YFe2GeSi (space group I4mm) | hybrid DFT (HSE06) (remark: doubtful: the run may have ended in a false, metastable or unconverged electronic or spin state) | density of states within about 0.2 eV of the Fermi level: 0.244 states/eV per atom | spin polarisation near the Fermi level: 32.07 % | largest spin moment on one atom: 1.578 μB
ZrPdSi2 (space group R-3m) | hybrid DFT (HSE06) | density of states within about 0.2 eV of the Fermi level: 0.156 states/eV per atom | mean Fermi velocity: 5.956 10⁵ m/s | shear modulus (Hill average): 56.59 GPa | Young's modulus (Hill average): 151.1 GPa | elastic constant C11: 263.4 GPa | elastic constant C12: 146.2 GPa
TiVN (space group P3m1) | r²SCAN+SOC | density of states within about 0.2 eV of the Fermi level: 0.376 states/eV per atom | mean Fermi velocity: 2.421 10⁵ m/s
ZrPtPdIn (space group F-43m) | hybrid DFT (HSE06) | density of states within about 0.2 eV of the Fermi level: 0.502 states/eV per atom | mean Fermi velocity: 5.274 10⁵ m/s | shear modulus (Hill average): 37.75 GPa | Young's modulus (Hill average): 105.2 GPa | elastic constant C11: 187.0 GPa | elastic constant C12: 153.4 GPa
LaSc5Al4 (space group P4/mmm) | HISS | density of states within about 0.2 eV of the Fermi level: 0.411 states/eV per atom
ordered Zr0.5Hf0.5Ru (space group Fm-3m), lattice fixed to that of ZrNbRu2 | optB88-vdW | density of states within about 0.2 eV of the Fermi level: 0.246 states/eV per atom | mean Fermi velocity: 4.711 10⁵ m/s
Ti2V (space group Cmcm) | DFT (r2SCAN) | density of states within about 0.2 eV of the Fermi level: 1.213 states/eV per atom
Zr3RhCu2Al3 (space group P-62m) | MS2 | density of states within about 0.2 eV of the Fermi level: 0.763 states/eV per atom
Pt2B (space group P63/mmc) | DFT (LDA) | density of states within about 0.2 eV of the Fermi level: 0.564 states/eV per atom | energy relative to the Pnnm structure: 56.92 meV/atom
Zr3AgZn2 (space group P4/mmm), -1.6% biaxial strain in the (001) plane | r²SCAN+rVV10 | density of states within about 0.2 eV of the Fermi level: 0.584 states/eV per atom | energy relative to the unstrained cell: 2.026 meV/atom | mean in-plane stress, positive in tension: -0.863 GPa
MgHfRuRh (space group F-43m) | rSCAN | density of states within about 0.2 eV of the Fermi level: 0.530 states/eV per atom | mean Fermi velocity: 5.899 10⁵ m/s
ordered Zr2.5Ti0.5Sn (space group I4/mmm) | LDA (VWN) | density of states within about 0.2 eV of the Fermi level: 1.338 states/eV per atom